## V$_{10}$CoNi (C2/m, #12)
MACE-MPA-0 (machine-learned potential) results
mean atomic volume: 12.9 Å³ per atom

## Ti$_3$Mo$_2$Ni (P4/mmm, #123)
HSE results
mean atomic volume: 14.9 Å³ per atom